Calculated properties

Ru(0001) with no preadsorbed species, band of the rock of CH2 bonded to C and three Ru (one mode per cell) at the reacting site before the step Et* → CH2=CH2* + H* (earlier: Et is adsorbed alone), 1.0 nm² cell by PBEsol (remark: not checked against measurements) => IR intensity per cell from the dynamic dipole normal to the surface 0.0 km/mol
bare Ta(110) facet, reaction OH* → O* + H* (ligand's decomposition on a metal; following H2O → OH* + H), 1.23 nm² cell by r²SCAN+rVV10 => d(O–H) at the TS (bond cleaved) 1.15 Å, lower bound on the imaginary frequency of the transition state 1075 1/cm
interstitial hydrogen in amorphous indium titanium oxide (In:Ti = 5:1) by HSE06 (relaxed in HSE06) (remark: a learned potential made the glass; not checked against measurements; the RPA puts such levels lower in energy; single trapped electrons weren't searched, and may be lower in hybrids) => s.d. across samples of the charge transition level (CTL) for +1/-1 (each charge at its own lowest-energy site, hydride-only data for charge -1) 0.12 eV, sample-to-sample standard deviation of the +1/-1 charge-state transition level, between the ground-state sites of each charge 0.05 eV
SiC (P6₃mc), silicon recoil atom, 4H polytype, on one of the polytype's inequivalent sites, bonded to 4 C, 192-atom cell at 0 K, kicked about 3° off [0001], 3° from pointing at a bonded neighbour, on a line that passes 0.1 Å from the C atom 1.9 Å ahead, one trajectory after a recoil of 61.6 eV by HSE06 on r²SCAN geometries (remark: not checked against measurements) => E_stored (relaxed defect configuration) 5.77 eV
amorphous La2Si2O7, reaction La-O + NH3 → La-NH2 + H-O of one molecule with one La-O bond, at one 2.16 Å bond picked for a low transition state and for a low product, with the attacked La bonded to 6 O, and the leaving O to 3 La at angles of 127° and 138° to the bond by r²SCAN on r²SCAN+rVV10 geometries (remark: barely checked against measurements; a learned potential made the glass; probably about 0.2 eV too low, to judge by coupled cluster on molecules; the search is unsure in glasses with a metal; the attacked bond doesn't fully break) => transition state energy ETS (referenced to the free gas and pristine glass) 0.22 eV, activation energy relative to the molecule's lowest-energy state next to the bond 1.07 eV
reaction of F⁻ with SiF₃-CH₂Cl in water that breaks the Si-C bond (cluster model of an as-made or post-plasma low-k film), 3 further explicit waters, etchant at 1 mol/L, associative path by r²SCAN-D4/SMD//B3LYP-D4 (remark: this method missed its lab check) => relative free energy ΔG of the adduct IM1 at 25 °C (separated reactants taken as zero) -27.3 kJ/mol, Gibbs free energy of TS2 (Si–O bond formation) relative to the separated reactants at 25 °C -10.2 kJ/mol, second-intermediate free energy referenced to the free reactants (adduct, 25 °C) -17.9 kJ/mol, third-transition-state Gibbs energy measured from the separated reactants, for breaking of the Si-C bond and transfer of H, 25 °C 72.5 kJ/mol, Gibbs energy ΔG of the post-reactive complex relative to the reactants at infinite separation (25 °C) -133.8 kJ/mol
fluorinated (001)-oriented m-HfO₂ slab with 7.6 bridge-bonded F atoms per nm², C atom (bonded to H and 2 C; one of 3 alike) of intact adsorbed pyridine, coverage 0.95 per nm² by r²SCAN ΔSCF on r²SCAN+rVV10 geometries (remark: its lab check passed, but had no case like this; one of several forms of this termination; the surface is metastable, as it has a lower form) => binding energy Eb of the carbon 1s level with respect to the vacuum level of the surface without adsorbates (calibrated to one measured line) 291.17 eV
*PF₃ → *PF₂ + *F over Rh(100) by optB88-vdW//rev-vdW-DF2 (remark: not checked against measurements) => reaction energy relative to isolated adsorbed species, without coadsorbate interactions 0.11 eV
bare wurtzite ZnO(10-10), ligand transfer O* + POCl3 → O-POCl2* + Cl*, which hands Cl to a top Zn atom (originally bonded to 3 O), 1.34 nm² cell by transition-state theory on HSE06-D3(BJ)//r²SCAN+rVV10 (remark: not checked against measurements) => log10 k (k in s⁻¹) at 150 °C, starting from the adsorbed state 9.6, log10 k (k in s⁻¹) at 250 °C, starting from the adsorbed state 10.1, log10 k (k in s⁻¹) at 350 °C, starting from the adsorbed state 10.4
bare (0001)-oriented titanium surface, Hf atom (in Cl2Hf; bonded to 2 Cl, and to 5 Ti of the surface) of reacted HfCl4 (split into Cl2Hf (on Ti) and 2 × Cl (on Ti)), coverage 0.84 per nm² by PBEsol ΔSCF on r²SCAN+rVV10 geometries (remark: its lab check passed, but had no case like this; its calibration, in a metal, may not carry over; other products may be lower; less sure for a transition metal in a compound) => Hf 4f7/2 core-level binding energy (CLBE, Fermi-level reference, aligned to one measured peak) 14.68 eV
SiCl₄ adsorbed on the Si-terminated Mo₃Si(110) surface pre-covered by 7.4 Br nm⁻², 1.35 nm² cell by rev-vdW-DF2 => d_Cl–Si of the adsorbed species 2.04 Å
monoclinic ZrO2 (P21/c), Cl on O's site next to Mg on Zr's site, charge -2, spin 1/2, on the O site with 3 Zr at a mean 2.09 Å, about C1 symmetry, nucleus: Zr with 7 O at 2.05 to 2.29 Å, 3.29 Å from the atom with the most spin by r²SCAN on HSE06 geometries (remark: hardly checked against measurements for such a metal; much of the isotropic part may be the PAW potential's error; the isotropic part is numerically unsure by about 3 MHz; the orbital term is left out, and may be large; the isotropic part lacks core polarization; in a test radical the isotropic part was over 25% off the all-electron value) => ⁹¹Zr Fermi contact term A_iso 8.25 MHz
silicon vacancy (V_Si) in the vicinity of the Si(001)-Al₂O₃ interface, 3.0 Å into the Si from interface 2, the lower (001) face of Si against Al2O3, at a site bonded to 4 Si by HSE06 (remark: one site in one model; a broken-symmetry spin state) => integrated spin density in charge state 0 0.00 Bohr magnetons, closest Si–Si distance across the vacancy at charge 0 2.73 Å, largest Hirshfeld atomic magnetic moment, on Si, in charge state 0 -0.50 Bohr magnetons
reactant complex of the gas-phase protolysis Ir(cod)Cp + HCOOH → Ir(HCOO)(cod) + CpH, singlet; cod: 1,5-cyclooctadiene by ωB97X-D3(BJ) => iridium–carbon distance for the bond that the reaction cleaves 2.22 Å, Mayer bond order (MBO) of the Ir–C bond cleaved during the reaction 1.99, hydrogen–oxygen distance for the bond that the reaction cleaves 0.99 Å, Mayer bond order (MBO) of the H–O bond cleaved during the reaction 0.85, Ir-O internuclear distance for the bond formed in going from reactants to products 3.50 Å, iridium-oxygen bond order from Mayer analysis for the bond that the reaction forms 0.00
reaction Ir(CH2CHCHCH2)Cp(g) + 1/2 CH3CH(CH3)OH(g) → Ir(s) + CpH(g) + CH2CHCHCH2(g) + 1/2 CH3C(CH3)O(g) by rev-vdW-DF2 (remark: this method missed its lab check, putting depositions too far uphill) => electronic energy change of the reaction, ΔE -0.27 eV, Gibbs reaction energy at 200 °C, all gases at 1 bar each -1.29 eV, Gibbs reaction energy at 300 °C, all gases at 1 bar each -1.49 eV, Gibbs reaction energy at 400 °C, all gases at 1 bar each -1.68 eV
Nb(110) slab, initially bare, with F surface coverage of 26.1 atoms per square nanometre, reaction F(g) → F(surface), 0.92 nm² cell by r²SCAN+rVV10 (remark: this method missed its lab check; a rebuilt layer, which a real surface needn't reach) => average ΔE of reaction over the coverage range from zero to the present coverage -5.34 eV
cluster of 3 Mn atoms on the bare MgO(100) surface, lowest flat-lying form by r²SCAN+rVV10 => minimum Mn-Mn interatomic distance in the cluster 2.69 Å, nearest-neighbour distance to surface O 2.12 Å, overall charge state of the cluster from Bader charge analysis -0.02 e, cluster net spin magnetic moment from Hirshfeld analysis 14.5 Bohr magnetons, metal–support adhesion energy of the whole cluster, with the free cluster held in its adsorbed shape (positive if bound) 2.73 eV
beta-Si₃N₄ (P6₃/m), Oᵢ-P_Si, net spin 1 μB at charge -2 and 0 μB at charge -3, in a metastable form at charge -3 by HISS (remark: one charge is never the lowest (negative U); one vibration describes it poorly; such values missed their lab check) => SHR in charge state -2, from the geometry of charge state -3 61, accepting-mode phonon energy ħΩ for charge state -2, along the -2/-3 configuration coordinate 32 meV, SHR in charge state -3, from the geometry of charge state -2 38, accepting-mode phonon energy ħΩ for charge state -3, along the -2/-3 configuration coordinate 56 meV, photoluminescence linewidth at 0 K for recombination of a valence-band hole with the defect in charge state -3 0.56 eV
F on O's site in amorphous InGaZnO4 (cooled at 270 K/ps), at an O site originally bonded to Ga at 1.83 Å, Zn at 2.02 Å, In at 2.14 Å, In at 2.21 Å by HISS (remark: a learned potential made the glass; not checked against measurements; one site in one model) => Fermi level, counted upwards from the conduction band minimum, at which the ion takes two electrons and parts into a neutral O vacancy and a distant ion (charge +1) -0.03 eV
MgAl2O4 spinel (Fd-3m), Er on Mg's site, with the pure elements as reservoirs by rev-vdW-DF2 with HSE06 band edges (remark: the guest's 4f shell is frozen; not checked against measurements) => midgap formation energy -0.17 eV, favoured charge state with the Fermi energy at the middle of the band gap 1 e
bilayer of WSiGeN4 (N-Si-N-W-N-Ge-N from the bottom) on WSi2N4 in AbBcBbA BaAcAaB stacking, sites lettered from the bottom, anions in capitals, strained to a common lattice by HSE06 on r²SCAN+rVV10 geometries (remark: not checked against measurements) => computed electronic band gap 2.42 eV
a-InGaZnO (In:Ga:Zn = 2:1:3), O atom (bonded to 1 In and 2 Ga; 3.04 Å from the defect) at interstitial H (charge -1; as a hydroxyl; nearest metals Zn at 2.3 Å, In at 2.5 Å, Zn at 2.6 Å, In at 2.8 Å and In at 2.8 Å) by HSE06 on r²SCAN geometries (remark: such values missed their lab check; a learned potential made the glass; it may ionize in a larger cell; metals trap two of the electrons, and in HSE06 such forms are almost never as stable as charge +1) => C_Q (e²qQ/h) of ¹⁷O 5.18 MHz
C substitution for Si at the Si-terminated CoSi₂(111) ∥ N-terminated wurtzite AlN(000-1) CSL interface, one solute atom per 1.10 nm², matched at 9:13 surface cells, rotated by 13.9°, AlN strained by 0.7% and 0.7% by RPBE (remark: the same calculation in r2SCAN missed its lab check; an idealized interface, with no sites tried inside the AlN; may depend strongly on the coverage; the conductor would break within itself first) => effect of solute on work of separation, per solute atom, Rice-Wang (positive = cohesion-enhancing, negative = embrittling), CoSi₂-side fracture surface carrying the solute 0.21 eV
amorphous Nb2O5, reaction Nb-O + H2S → Nb-SH + H-O of one molecule with one Nb-O bond, at one 1.94 Å bond picked as typical, with the attacked Nb bonded to 7 O, and the leaving O to 2 Nb at an angle of 166° to the bond by rev-vdW-DF2 on r²SCAN+rVV10 geometries (remark: not checked against measurements; a learned potential made the glass; the search is unsure in glasses with a metal) => E(pre-reaction complex) − E(empty glass) − E(free molecule) 0.47 eV